Simulation summary

| formula | symmetry | system | functional | remark | result |
|---|---|---|---|---|---|
| HfSSe | P2/m | sheet, 1 layer | DFT-PBEsol | - | electron affinity 5.2 eV |
| rock-salt lithium bromide | Fm-3m, no. 225 | S substitutional on Br (SBr), 1 in 16 | AM05 | - | substitutional energy 3.0 eV |
| CdI2-type cobalt dioxide | - | - | rev-vdW-DF2 | - | magnetic moment 0.2 μB per atom |
| YScInN3 | I4mm, no. 107 | - | hybrid DFT (HSE06) | - | calculated band gap 1.8 eV |
| Mg2CdZn2S5 | R3m, no. 160 | - | DFT-PBEsol | - | cell volume per atom 22 Å³/atom |
| Ag5CuSn2 | Pm, no. 6 | Au substitutional on Ag (AuAg) (site 3 of 5), 10% Au | DFT-PBEsol | - | unit-cell parameter a 5.058 Å; b-axis lattice constant 4.685 Å; c-axis lattice parameter 5.907 Å; average distance from the dopant site to its 12 nearest neighbors 2.923 Å; relative change in mean atomic volume 0.028 % |
| MgCdS2 | R-3m | neutral S vacancy, 28-atom cell, from the pure elements | PET-OMat-S (machine-learned potential) | - | formation energy E_f 2.4 eV |
| silica (010) surface | Cc, no. 9 | 13.2 Å film | DFT-PBE | - | average nearest-neighbor distance 1.592 Å; film thickness t from the outermost nuclear positions 12.09 Å; minimum atomic pair distance r_min 1.536 Å |
| ordered Mg0.5Zn0.5Te | R3m, no. 160 | Ga substitutional on Zn (GaZn) (site 1 of 2), 1 in 8 | DFT (r2SCAN) | - | unit-cell parameter a 4.466 Å; c-axis lattice parameter 43.77 Å; average distance from the dopant site to its 4 nearest neighbors 2.797 Å; relative change in mean atomic volume 1.255 % |
| WMoSeTe3 | Cm | neutral Te vacancy (site 6 of 6), 24-atom cell | rev-vdW-DF2 | doubtful | net μ_spin per cell 0.170 Bohr magnetons; highest spin magnetic moment among all atomic sites 0.059 Bohr magnetons |
| silver diphosphide (001) surface | P21/c, no. 14 | 10.7 Å film | PBE+D3 | - | E_surf 1.3 J m⁻² |
| Sc2InN3 (001) surface | Immm, no. 71 | 4.8 Å film | DFT-PBEsol | - | average nearest-neighbor distance 2.225 Å; film thickness t from the outermost nuclear positions 3.230 Å; minimum atomic pair distance r_min 2.182 Å |
| TaVSe5 | Pm, no. 6 | - | PBE+D3(BJ) | - | cell volume per atom 27 Å³/atom |
| OsSbS | P21/c | (001) surface, 5.8 Å film | PET-OMat-S (machine-learned potential) | - | E_surf 1.1 J m⁻² |
| CuAl2-type AgIn2 (101) surface | - | 4.4 Å film | DFT (r2SCAN) | doubtful | mean density of states in a window of roughly ±0.2 eV centred on EF 0.537 states/eV per atom |
| W2Mo3S3Se7 | Cm | - | r²SCAN+D3(BJ) | - | unit-cell parameter a 13.00 Å; b-axis lattice constant 3.261 Å; c-axis lattice parameter 14.72 Å |